Computed values

TiMoB<sub>4</sub> (Immm) was studied in r2SCAN meta-GGA, where its closest B–B contact distance equals 1.75 angstrom, its Mo–B nearest-neighbor distance equals 2.37 angstrom and its Ti–B nearest-neighbor distance equals 2.37 angstrom.
In<sub>4</sub>I<sub>4</sub>Br (C2/m) was studied in r²SCAN+rVV10, where its In–I nearest-neighbor distance equals 3.17 angstrom and its In–Br nearest-neighbor distance equals 3.20 angstrom.
Within r²SCAN+rVV10, Tl<sub>2</sub>CuHgCl<sub>5</sub> (Cmc2<sub>1</sub>) is found to have a Cu–Cl nearest-neighbor distance of 2.24 angstrom, a Hg–Cl nearest-neighbor distance of 2.60 angstrom and a Tl–Cl nearest-neighbor distance of 3.06 angstrom.
Within r2SCAN meta-GGA, Ir<sub>4</sub>InSn<sub>6</sub> (I-42m) is found to have an Ir–Sn nearest-neighbor distance of 2.60 angstrom and an Ir–In nearest-neighbor distance of 3.13 angstrom.